1. NbSiC2 (space group P3m1, no. 156), ordered P3m1 structure with 38% unlike-atom pairs: GGA-PBEsol enthalpy of formation 0.09 eV/atom
2. Nb2CO (space group P-6m2, no. 187): GGA-PBE enthalpy of formation -1.18 eV/atom
3. HfCo2PdSi4 (space group Pm, no. 6): r²SCAN (remark: doubtful: it includes the strain energy of another functional's geometry) enthalpy of formation -0.33 eV/atom
4. Pd6Ge2Si (space group P-6, no. 174): GGA-PBEsol enthalpy of formation -0.63 eV/atom